HSEsol run on BaCdS₂ (Pnma) finished: formation energy = -1.6 eV/atom
r2SCAN+rVV10 run on ScZr₂Sb (I4̄) finished: formation energy = -0.6 eV/atom
DFT-r2SCAN run on WSi31 (Cm) finished: formation energy = 0.1 eV/atom
DFT-r2SCAN run on La₂Ir₅B₄ (Fmmm) finished: formation energy = -0.8 eV/atom
DFT-r2SCAN run on Hf4Al2CN (P-3m1) finished: formation energy = -1.0 eV/atom
DFT-r2SCAN run on Y2Pt5Ge3 (C2/c), no spin finished: formation energy = -0.9 eV/atom
DFT-r2SCAN run on TiAu₄ (I4/m) finished: formation energy = -0.3 eV/atom
DFT-r2SCAN run on BaWN₃ (P2₁/c) finished: formation energy = -0.8 eV/atom
DFT-r2SCAN run on CoPt₂ (I4/mmm) finished: formation energy = -0.2 eV/atom
DFT-r2SCAN run on CaLa₂SnO₆ (R3̄) finished: formation energy = -3.1 eV/atom
DFT-r2SCAN run on Ag₂CdSiSeS₃ (P1) finished: formation energy = -0.5 eV/atom
DFT-r2SCAN run on Rh5Pt2 (C2/m) finished: formation energy = 0.0 eV/atom
rev-vdW-DF2 run on YGaI (P-3m1) finished: formation energy = -1.1 eV/atom
DFT-HSE06 run on β-TaON finished: formation energy = -2.0 eV/atom
DFT-r2SCAN run on Tb₃WO₆(BO₃) (P6₃) finished: formation energy = -3.4 eV/atom
DFT-r2SCAN run on LiBa₁₆Ag₇Sc₈O₃₂ (I4/mmm) finished: formation energy = -2.7 eV/atom
DFT-r2SCAN run on MnPdTe₄ (C2/m) finished: formation energy = -0.3 eV/atom
DFT-r2SCAN run on Heusler Rh2CuSn (Fm-3m) finished: formation energy = -0.4 eV/atom
DFT-r2SCAN run on V₆AlSn (Pm3̄), spin-restricted finished: formation energy = -0.1 eV/atom
HSEsol run on MgZnSi₂As₄ (I4̄) finished: formation energy = -0.3 eV/atom
r2SCAN+rVV10 run on HgIn4Te3 (P-43m) finished: formation energy = -0.2 eV/atom
DFT-HSE06 run on FeTiTaO6 (P42nm) finished: formation energy = -2.7 eV/atom
DFT-r2SCAN run on NbVO₅ (Pnma) finished: formation energy = -2.7 eV/atom
DFT-r2SCAN run on Zr₂Tc₃Si₄ (C2/c) finished: formation energy = -0.8 eV/atom